{"formula": "NbAu6Zn", "sg": "P4/mmm", "xc": "LDA", "volume [Å³ per atom]": 16.5}